Compound; Symmetry; Method; Remark; Result
AlIn3As2Sb2; P3m1; r2SCAN+D3(BJ); doubtful: it includes the strain energy of another functional's geometry; heat of formation -0.27 eV per atom
Cu3PbS2Se2; Fmm2; GGA-PBEsol; -; average volume per atom 20.9 Å^3/atom
Sc3Ru2Ga; P4/mmm; MACE-MPA-0 (machine-learned potential); -; lowest zone-center optical phonon frequency (negative if imaginary) 92.05 cm-1
VAg3Te4; P-43m; DFT-LDA; doubtful: it includes the strain energy of another functional's geometry; heat of formation -0.03 eV per atom